amorphous oxide with a metal composition of In:Ga:Zn = 2:3:1, Ga atom (bonded to 4 O; 3.73 Å from the defect) at an O vacancy (charge 0; the missing O was bonded to 1 In and 2 Ga; nearest metals Ga at 1.7 Å, Ga at 1.8 Å, In at 2.6 Å, In at 3.2 Å and Zn at 3.5 Å) by HSE06 on r2SCAN geometries (remark: such values missed their lab check; a learned potential made the glass) -> NQCC C_Q for Ga-71 16.5 MHz
the gas-phase ion-pair formation e⁻ + P(SiMe3)Cl2 → PCl2⁻ + SiMe3⁺ + e⁻ by CCSD(T)//ωB97X-D3(BJ) (remark: not checked against measurements) -> 0 K thermochemical threshold energy 7.55 eV
V_N–O complex near the SiO2/GaN(1-100) interface, 0.5 Å into the GaN from interface 1 by HSE (remark: one site in one model; the defect moves or rebonds away from this site; includes a wider rearrangement of the stack; not checked against measurements) -> binding energy relative to an isolated O atom (positive if bound) with the Fermi level at the valence band maximum of GaN 3.85 eV, O binding energy Eb (free-atom reference, positive if bound, EF at GaN midgap) 7.06 eV
baddeleyite (zirconium oxide), iridium-on-zirconium substitution, charge +1, spin 1, about C1 symmetry, nucleus: Zr with 7 O at 2.04 to 2.27 Å, 3.21 Å from the atom with the most spin by DD-PBE0 on HSE06 geometries (remark: the ground state is unsure) -> Voronoi spin population of the atom 0.002 electrons
hexagonal gallium(III) nitride, manganese-on-gallium substitution complexed with a scandium-on-gallium substitution, charge +2, spin 1, about Cs symmetry, nucleus: Ga with 4 N at 1.92 to 2.08 Å, 3.19 Å from the atom with the most spin by HSE (remark: the isotropic part lacks core polarization) -> smallest-magnitude principal value of the ⁶⁹Ga hyperfine tensor 21.6 MHz, ⁶⁹Ga principal hyperfine coupling constant (second largest in magnitude) 21.8 MHz, principal value of A(⁶⁹Ga) with the greatest magnitude 27.0 MHz
isolated slab with 6 metal-atom layers built from bulk P21/c ZrO2 in the (-111) orientation, with 2 H2O taken up on each face, doped with 1 Ge for Zr per 44 Å² cell, dopants in the middle layers by LDA on r2SCAN+rVV10 geometries (remark: not checked against measurements) -> Ge solution energy with rutile GeO2 as reactant and monoclinic ZrO2 as product 1.061 eV per Ge
titanium disilicide (space group Fddd), boron interstitial complexed with a titanium monovacancy, in a hole beside the vacant site, with a the shortest axis and c the longest by GGA-PBEsol (remark: not checked against measurements) -> formation energy relative to that of off-center B on Ti's site -0.73 eV, relative formation energy of B (most stable site = 0) under extreme Ti-rich conditions, at which a native defect forms at no energy cost 3.91 eV, relative formation energy of B (most stable site = 0) under extreme Si-rich conditions, at which a native defect forms at no energy cost 0.38 eV, formation energy relative to the most stable B site, at the midpoint of the chemical potential range 2.15 eV
Hf(NEtMe)4 adsorbed on chlorinated monoclinic HfO2(-111), with 2.3 terminal Cl and 6.9 bridging Cl per nm², coverage 0.76 per nm², intact by r2SCAN+rVV10 (remark: not checked against measurements) -> E_ads (negative for stable adsorption) -0.87 eV
SiH2I adsorbed on Si-terminated tetragonal MoSi2(112) precovered with 1.8 C6H6 per nm², 1.65 nm² cell by r2SCAN+rVV10//rev-vdW-DF2 (remark: the same calculation in rev-vdW-DF2 missed its lab check on clean surfaces; the clean surface's cell may differ in width) -> ΔΔE_ads vs. clean surface (positive = weaker binding) 0.08 eV
gaseous Ga(Me-amd), name: (N,N'-dimethylacetamidinato)gallium by G0W0@ωB97X-D3(BJ)//ωB97X-D3(BJ) (remark: not checked against measurements) -> binding energy of occupied level 8 counted down from the HOMO, degenerate levels counted once 14.4 eV, binding energy of occupied level 9 counted down from the HOMO, degenerate levels counted once 14.7 eV, binding energy of occupied level 10 counted down from the HOMO, degenerate levels counted once 15.6 eV, binding energy of occupied level 11 counted down from the HOMO, degenerate levels counted once 16.2 eV, binding energy of occupied level 12 counted down from the HOMO, degenerate levels counted once 16.3 eV, binding energy of occupied level 13 counted down from the HOMO, degenerate levels counted once 17.3 eV
the reaction SiFI2* → SiI2* + F* on Ni/Si-terminated NiSi(010) (axes b < a < c) by RPBE//rev-vdW-DF2 (remark: not checked against measurements) -> reaction energy with each species adsorbed separately -0.79 eV
InGaZnO4 (space group R3m) with 6.25% Ce substitution on the Ga sublattice (7.7×10²⁰ cm⁻³), crystal with Ga and Zn in separate layers, periodic array of neutral dopants, at the undoped r2SCAN lattice, site symmetry 3m by r²SCAN (remark: not checked against measurements) -> mean Ce nearest-neighbour bond length 2.198 Å, shortest Ce nearest-neighbor distance 2.184 Å, max. Ce NN distance 2.220 Å, displacement of the Ce atom from its ideal lattice site 0.08 Å, total magnetic moment per dopant 0.71 μB, mean nearest-neighbour distance at the substitution site in the pristine host 1.932 Å
polar orthorhombic (Pca21) HfO2 with Ba on 6.25% of the cation sites and W on 6.25% of the cation sites, stress-free, one quasi-random Hf28Ba2W2O64 cell, single domain, axis 1 the long one and 3 along the polarization as counted from fluorite by DFT-LDA (remark: not checked against measurements) -> effective thin-film piezoelectric constant d33,f, clamped in plane, along c -5.27 pm/V
amorphous In-Zn-O with In:Zn = 1:2, O atom (neighbours Zn at 1.93 Å (which has 4 O), Zn at 1.96 Å (4 O), In at 2.17 Å (6 O), In at 2.35 Å (6 O)), defect-free, quenched sample 3, 1 eV broadening, energy scale calibrated to ZnO's measured peak by LAK with a full core hole on r2SCAN geometries (remark: not checked against measurements; a learned potential made the glass) -> oxygen K-edge photoabsorption cross section at peak 1 of 4 0.86 Mb, O K-edge absorption cross section at the 2nd of 4 peaks 0.88 Mb, oxygen K-edge X-ray absorption cross section at peak 3 of 4 0.71 Mb, O K-edge XAS peak cross-section (peak 4 of 4) 0.43 Mb
F absorbed interstitially just beneath the Ti5Si3(0001) surface with Si/Ti termination, 2.1 F atoms/nm², most stable site up to 2.15 Å deep by BEEF-vdW on rescaled rev-vdW-DF2 geometries (remark: the same calculation in rev-vdW-DF2 missed its lab check on pure metals; not fully relaxed; reference state: not fully relaxed) -> ΔE relative to on-surface F 1.53 eV
first-order saddle point on the gas-phase protolysis pathway from Si(CH3)(NH2)3 + NH3 to Si(NH2)4 + CH4, singlet path by ωB97X-D3(BJ) -> breaking silicon–carbon bond distance 2.45 Å, Mayer bond order of the breaking Si–C bond 0.51, breaking hydrogen–nitrogen bond distance 1.16 Å, Mayer bond order of the breaking H–N bond 0.59, length of the developing silicon–nitrogen bond 1.87 Å, forming-bond Si-N Mayer BO 0.70
4H-carborundum (space group P6_3mc), magnesium-on-silicon substitution, 4H polytype, charge 0, C3v symmetry, atom: the defect's Mg, with 4 C as neighbours by r²SCAN -> highest single-atom vibrational wavenumber with all other atoms frozen 371 cm⁻¹, ν̃_E (intermediate-stiffness axis, all other atoms fixed) 333 cm⁻¹, ν̃_E (softest axis, all other atoms fixed) 326 cm⁻¹
c-elemental silicon, substitutional selenium atom complexed with the nickel interstitial, in its lowest form at each charge by DD-r2SCAN -> lowest eigenvalue of the elastic dipole tensor in charge state +2, with the Fermi level at the VBM (positive for lattice expansion) 5.1 eV, intermediate principal component of the defect elastic dipole in charge state +2, Fermi energy at the valence-band maximum, positive for a defect that expands the host 5.8 eV, largest principal value of the elastic dipole tensor in charge state +2 with the Fermi level at the VBM (positive for lattice expansion) 9.0 eV
α-cristobalite SiO2(101) surface with 4.9 single silanol groups per nm², gain peak (mostly the symmetric C-H stretch of CH2 bonded to C and O) in the infrared difference spectrum (after less before, reacting groups only, field normal to the surface, 20 cm-1 line width) of the step O-H* + SiMe3(OEt) → O-SiMe2(OEt)* + CH4, 1.6 nm² cell by r2SCAN+rVV10 (remark: such values missed their lab check in r2SCAN+rVV10; the product may have lower forms) -> harmonic vibrational wavenumber ν̃ 2995 cm⁻¹
β-Si3N4 (0001) with surface densities of 6.0 nm⁻² for OH and 6.0 nm⁻² for NH, Zr atom (in C11H24N3Zr; bonded to 3 N and 5 C, and to O of the surface) of reacted ZrCp(NMe2)3 (turned into C11H24N3Zr (with H from the slab, on O)), coverage 0.67 per nm² by PBEsol ΔSCF on r2SCAN+rVV10 geometries (remark: its lab check passed, but had no case like this; the surface is metastable, as it has a lower form; its calibration, in a metal, may not carry over; other products may be lower; less sure for a transition metal in a compound) -> Zr 3d5/2 binding energy (referenced to the vacuum level of the adsorbate-free surface, calibrated to one measured line) 185.76 eV
second activated complex in the rupture of the Si–N bond of Si(NHSiH3)(OH)2–NHSiH3 (a cluster mimicking silicon nitride) by H2PO4⁻ in aqueous medium, 3 further explicit waters, etchant at 1 mol/L, associative path; at this point: Si-N breaks by B3LYP-D4/C-PCM -> interatomic distance r(Si-N) for the bond to the departing group 2.678 Å, imaginary-mode frequency νi (magnitude) 82 cm⁻¹
amorphous Ga-Zn-O with Ga:Zn = 5:1, Ga atom (with a share of the trapped electrons; neighbours O at 1.86, 1.88 and 1.90 Å; nearest metal Ga at 2.40 Å; 2.78 Å from the defect) at interstitial H (charge -1; as a hydroxyl; nearest metals Ga at 2.5 Å, Ga at 2.8 Å, Ga at 2.8 Å, Ga at 2.8 Å and Zn at 3.2 Å) by r²SCAN (remark: such values missed their lab check; a learned potential made the glass; metals trap two of the electrons) -> NQCC C_Q for Ga-71 -26.8 MHz, EFG asymmetry parameter η 0.26
a-InGaZnO4 at a low density of 5.53 g/cm³, O atom (bonded to 2 In and 2 Zn; 2.74 Å from the defect) at an O vacancy holding one H (charge -1; as H on metal; the missing O was bonded to 3 In and 1 Zn; nearest metals Zn at 2.1 Å, In at 2.3 Å, In at 2.5 Å, In at 2.5 Å and In at 2.8 Å) by HSE06 on r2SCAN geometries (remark: such values missed their lab check; a learned potential made the glass; it may ionize in a larger cell; metals trap two of the electrons, and in HSE06 such forms are almost never as stable as charge +1; the sign means little, as η is near 1) -> oxygen-17 quadrupolar coupling C_Q 1.23 MHz
CuAu-I ordered As2GaIn (space group P-4m2), nickel-on-gallium substitution, an ordered alloy, in its lowest form at each charge by HSE (remark: not checked against measurements) -> relaxation volume in charge state -1 with the Fermi level at the valence band maximum -4.9 Å^3, charge-state -1 relaxation volume, Fermi level pinned to the conduction band edge -21.6 Å^3, dE_f/dε_∥ ((001) biaxial strain, tension positive, charge state -1, EF = E_VBM) 24 meV/%, minimum strain derivative of the defect formation energy over orientations, uniaxial tension along [100] of the tetragonal cell, charge state -1, Fermi level at the VBM -9 meV/%, maximum strain derivative of the defect formation energy over orientations, uniaxial tension along [100] of the tetragonal cell, charge state -1, Fermi level at the VBM 33 meV/%
one Y atom on suspended single-layer 1H-MoSe2 with a vacancy cluster of one Mo plus three nearest-neighbour Se atoms, cut from the top face by r2SCAN+rVV10 (remark: this method missed its lab check) -> binding energy at the most stable site, relative to the free atom (positive = bound) 6.81 eV, transition-state energy for penetration relative to the free atom -6.08 eV, energy change on moving one Y atom from the bulk to its most stable site -2.48 eV, relative energy of the pass-through transition state (zero: Y atom in its bulk) -1.75 eV, energy of the lowest-energy site referenced to the adatom on the pristine sheet -4.66 eV, transition-state energy for passing through the sheet, relative to an adatom on the pristine sheet -3.93 eV
the reaction NH2NH* → NH2N* + H* on Ir(100) by r2SCAN+rVV10//rev-vdW-DF2 (remark: not checked against measurements) -> reaction energy with each species adsorbed separately -0.12 eV
AlN in the flat-layer P6_3/mmc-type hexagonal structure (planarity imposed), 33.3% of cation sites occupied by Y, clamped to the wurtzite phase's (0001) plane at +3% biaxial strain, one quasi-random Al32Y16N48 cell by r²SCAN (remark: not checked against measurements) -> cell length a 3.451 Å, c-axis lattice constant 4.703 Å
pristine (001) surface of β-Mo2N, ordered monolayer of the thiol C4H10S (R-SH → RS* + ½ H2, R = butyl), 5.54 molecules per nm², 1 per cell by BEEF-vdW on rev-vdW-DF2 geometries (remark: this kind of calculation missed its lab check; r2SCAN+rVV10's magnetism here may be an artefact; such changes were mostly too negative) -> work function difference (coated minus uncoated) -1.19 eV
Al3InP4 (space group P-43m), titanium-on-aluminum substitution, an ordered alloy, with the pure elements as reservoirs by r2SCAN with HSE06 band edges (remark: not checked against measurements) -> defect formation energy at mid-gap 0.68 eV, favored charge state for the Fermi level at the gap center 0.00 e
the product complex of the gas-phase silylation Ta(CH3O)5 + Si2H6 → Ta(CH3O)4(SiH3) + SiH3OCH3, singlet by ωB97M-V//ωB97X-D3(BJ) (remark: not checked against measurements) -> H_rel (298 K, separated reactants as zero) -13.2 kJ mol⁻¹
the gas-phase protolysis Ir(CH2CHCHCH2)Cp + HCOOH → Ir(CH2CHCHCH2)(HCOO) + CpH by ωB97M-V//ωB97X-D3(BJ) -> Eckart-barrier tunneling enhancement factor at the highest saddle point at 100 °C 3.8, Eckart-barrier tunneling enhancement factor at the highest saddle point at 200 °C 2.3, Eckart-barrier tunneling enhancement factor at the highest saddle point at 300 °C 1.8, Eckart-barrier tunneling enhancement factor at the highest saddle point at 400 °C 1.5
interstitially incorporated Rh in H-containing amorphous SiBCN (8% H), charge 0, mean over cells' lowest sites by PBEsol on r2SCAN geometries (remark: not checked against measurements; the glass is a bond-switching model; the guest binds to a flaw of the glass in some cells; the glass settled further in some cells; charge or spin leaves the guest in some cells) -> solution energy with respect to elemental bulk Rh 0.68 eV, solution energy relative to a free Rh atom -5.99 eV